With MACE-MPA-0 (machine-learned potential), we obtain for ordered Ba3Sn0.5Ge0.5O (space group #225) a Hill-averaged shear modulus G_H of 23.36 GPa, an E_Hill of 59.01 GPa, a maximum zone-centre vibrational frequency of the computational cell of 272.5 cm^-1, a Hill-averaged Poisson ratio of 0.263, a polycrystalline longitudinal sound velocity of 3.676 km/s and a polycrystalline shear wave velocity of 2.084 km/s.